CuAu-ordered AlInAs2, cadmium replacing indium, (001) biaxial strain ε_∥ = +2.4% (ordered-cell indexing), 12.5% Cd; DFT-PBEsol; lattice constant a 4.258 Å; lattice constant c 5.706 Å; mean distance from the doped site to its 4 nearest neighbours 2.614 Å; change in volume per atom 0.033 %
trigonal NbWSSe3 (P3m1), phosphorus replacing sulfur, 1 of 4 replaced; PBE+D3(BJ); lattice constant a 3.323 Å; lattice constant c 12.38 Å; mean distance from the doped site to its 3 nearest neighbours 2.430 Å; change in volume per atom -0.480 %
rhombohedral SbFeO3 (R3c); DFT-PBEsol; lattice constant a 5.541 Å; lattice constant c 13.73 Å
orthorhombic MgZn2O3 (Pmm2), silver replacing zinc (site 3 of 3), Ag doping level: 12.5%; DFT-r2SCAN; lattice constant a 3.240 Å; lattice constant b 9.724 Å; lattice constant c 4.608 Å; mean distance from the doped site to its 4 nearest neighbours 2.207 Å; change in volume per atom 2.518 %
BiSb3Te6, Ge substituting for Sb (site 1 of 3) in a sheet, 1 in 6; DFT-PBEsol; lattice constant a 4.215 Å; lattice constant b 7.320 Å; height between the outermost atoms 7.467 Å; mean distance from the doped site to its 6 nearest neighbours 2.968 Å; change in area per atom -1.895 %
LuScB2O6 (R-3), Ti substituting for Lu, 1 in 4; DFT-PBE; lattice constant a 4.850 Å; lattice constant c 15.76 Å; mean distance from the doped site to its 6 nearest neighbours 2.131 Å; change in volume per atom -2.188 %
triclinic Li3Mg2 (P-1); DFT-PBE; lattice constant a 2.994 Å; lattice constant b 4.814 Å; lattice constant c 7.627 Å
orthorhombic WMo (Cmmm); DFT-PBEsol; lattice constant a 3.138 Å; lattice constant b 4.437 Å; lattice constant c 4.448 Å; density 15.00 g/cm³; mean distance to the nearest neighbour 2.717 Å; shortest distance between two atoms 2.717 Å
rhombohedral Ta2Si3C5 (R3m); DFT-PBEsol; lattice constant a 3.169 Å; lattice constant c 40.74 Å
triclinic LaB2O4Cl (P-1), cobalt replacing boron (site 1 of 2), 1 of 8 replaced; DFT-PBEsol; lattice constant a 4.285 Å; lattice constant b 6.625 Å; lattice constant c 8.169 Å; mean distance from the doped site to its 3 nearest neighbours 1.808 Å; change in volume per atom 3.063 %
tetragonal Ga4Sb3Bi (P-4m2), silicon replacing gallium (next to 2 Bi and 2 Sb), 1 of 16 replaced; DFT-PBE; lattice constant a 4.488 Å; lattice constant c 12.31 Å; mean distance from the doped site to its 4 nearest neighbours 2.703 Å; change in volume per atom 0.251 %
stishovite (SiO2) (P42/mnm), under -3.6% of biaxial strain in the (001) plane; DFT-PBE; lattice constant a 4.081 Å; lattice constant c 2.749 Å [measured: unstrained SiO2 (stishovite, P42/mnm): a = 4.18 Å (296 K, X-ray diffraction)]